With PBEsol, we obtain for arsenic incorporated on the germanium sublattice (4-fold site) in Ca<sub>2</sub>Ir<sub>4</sub>InGe<sub>3</sub> [P-4m2, tetragonal] (As doping level: 16.7%) a density of states within about 0.4 eV of the Fermi level of 0.440 states/eV per atom. Calculations on the (010) surface of Cs2SrZn2Se4 [C2/m] (4.2 Å film) with HSE06 yield a surface energy of 0.3 J/m². Calculations on Ru substituting for Cu in Cu2ZnSnSe4 [I-42m] (1 in 8) with PBEsol+DMFT yield a largest lasting moment of a d shell in the paramagnet of 2.282 μB and a largest instantaneous moment of a d shell of 2.476 μB. With r2SCAN, we obtain for IrRh<sub>2</sub>Co<sub>3</sub>Ni<sub>2</sub> [C2/m, monoclinic] a volume of 12 Å³ per atom. With r2SCAN, we obtain for a (110) slab of ordered Mg<sub>0.8</sub>Zn<sub>0.2</sub>Y [P4/mmm, tetragonal] (10.3 Å thick) a surface energy of 1.1 J/m². With SOGGA, we obtain for a (110) slab of PtCu<sub>2</sub>Al [F-43m, cubic] (6.3 Å thick) (remark: doubtful: it includes the strain energy of another functional's geometry) a surface energy of 1.8 J/m². Calculations on copper incorporated on the germanium sublattice in Ba<sub>5</sub>SnGe<sub>2</sub> [Fmmm, orthorhombic] (1 of 8 replaced) with r2SCAN yield a lattice constant a of 12.35 Å, a lattice constant b of 12.45 Å, a lattice constant c of 16.71 Å, a mean distance from the doped site to its nearest neighbour of 2.401 Å and a change in volume per atom of -0.056 %. With LAK, we obtain for Br substituting for O (site 3 of 3) in β-Li3PO4 [Pmn21] (1 in 16) a net spin moment of the cell of 1 μB and a largest spin moment on one atom of 0.304 μB.